* PtLiF6 [R-3, No. 148], under uniaxial strain of -0.5% in the [0001] direction: PBE avg. transverse strain εT 0.223 %
* SnGe3Se4 [Pm], +1.5% biaxial strain in the (001) plane, other dimensions held: rev-vdW-DF2 (remark: doubtful) electron effective mass m* 0.37 mₑ
* copper(I) aluminate [P3m1, No. 156]: r2SCAN mean carrier speed at the Fermi energy 1.150 10⁵ m/s
* NbWV2O8 [Cmm2], -2.4% biaxial strain in the (100) plane: SevenNet-0 (machine-learned potential) (remark: doubtful: it relaxed to a cell whose proportions differ from the given one's by over 8%) mean atomic volume 11.2 Å³/atom
* NbSrO2Te [P4/mmm, No. 123]: MACE-MPA-0 (machine-learned potential) mean atomic volume 20.1 Å³/atom
* MgZn3GeO6 [R3m]: SevenNet-l3i5 (machine-learned potential) (remark: without LO-TO splitting) top zone-centre optical mode 582 cm^-1
* Bi2CuAg5 [Pmm2, No. 25]: r2SCAN theoretical band-gap energy 0.00 eV
* ordered MnSe0.75Te0.25, atomically thin sheet, uniaxial strain εxx = +0.75%, x ∥ shortest lattice vector: PBEsol in-plane transverse strain -0.653 %